DFT results

Mg2VO3 [I4/mmm], temperature: 300 | r2SCAN | share of the heat-carrying phonons' scattering that is by four-phonon collisions at 300 K by the Boltzmann equation in r2SCAN: 8.4 % | free path beyond which half of the heat is carried at 300 K by the Boltzmann equation in r2SCAN: 32.4 nm | rise in the lattice thermal conductivity in r2SCAN at 300 K with one isotope of each element: 4.0 %
α-Bi2O2(SeO3) | HSE06 | calculated band gap: 4.1 eV